{"formula": "Pd2GeSi", "sg": "#31", "case": "+0.75% uniaxial strain parallel to [001]", "xc": "PBEsol", "lattice constant a [Å]": 3.451, "lattice constant b [Å]": 5.692, "lattice constant c [Å]": 6.202, "density [g/cm³]": 8.549, "mean distance to the nearest neighbour [Å]": 2.464, "shortest distance from Si to its first shell of neighbours [Å]": 2.427}
{"formula": "PbAl2SnO6", "sg": "#146", "xc": "PBE", "lattice constant a [Å]": 5.314, "lattice constant c [Å]": 13.86, "density [g/cm³]": 6.990, "mean distance to the nearest neighbour [Å]": 1.987}
{"formula": "BaSrZr2O6", "sg": "#225", "xc": "LDA", "lattice constant a [Å]": 8.253, "density [g/cm³]": 5.949, "mean distance to the nearest neighbour [Å]": 2.234, "shortest distance from Ba to its first shell of neighbours [Å]": 2.918, "longest distance from Ba to its first shell of neighbours [Å]": 2.918}
{"formula": "GaAlP2", "sg": "#160", "case": "under 3 GPa pressure", "xc": "PBEsol", "lattice constant a [Å]": 3.816, "lattice constant c [Å]": 18.69, "density [g/cm³]": 3.354, "mean distance to the nearest neighbour [Å]": 2.335, "shortest distance from Al to its first shell of neighbours [Å]": 2.337, "longest distance from Al to its first shell of neighbours [Å]": 2.341}
{"formula": "LaCu4Ni", "sg": "Cmmm", "case": "-2% biaxial strain in the (001) plane", "xc": "PBEsol", "lattice constant a [Å]": 4.969, "lattice constant b [Å]": 8.637, "lattice constant c [Å]": 4.061, "density [g/cm³]": 8.607, "mean distance to the nearest neighbour [Å]": 2.543, "shortest distance from Cu to its first shell of neighbours [Å]": 2.476}
{"formula": "Hf2Ti3CN4", "sg": "#160", "xc": "PBE", "lattice constant a [Å]": 3.117, "lattice constant c [Å]": 37.85, "density [g/cm³]": 8.895, "mean distance to the nearest neighbour [Å]": 2.182, "shortest distance from N to its first shell of neighbours [Å]": 2.151, "longest distance from N to its first shell of neighbours [Å]": 2.288}
{"formula": "Sc3InN4", "sg": "#166", "case": "+0.75% uniaxial strain parallel to [1-100]", "xc": "PBE", "lattice constant a [Å]": 3.251, "lattice constant c [Å]": 31.35, "density [g/cm³]": 5.331, "mean distance to the nearest neighbour [Å]": 2.265, "shortest distance from In to its first shell of neighbours [Å]": 2.325, "longest distance from In to its first shell of neighbours [Å]": 2.342}
{"formula": "RbC8", "sg": "P6/mmm", "xc": "LDA", "lattice constant a [Å]": 4.933, "density [g/cm³]": 2.596, "mean distance to the nearest neighbour [Å]": 1.610, "shortest distance from C to its first shell of neighbours [Å]": 1.424, "longest distance from C to its first shell of neighbours [Å]": 1.425}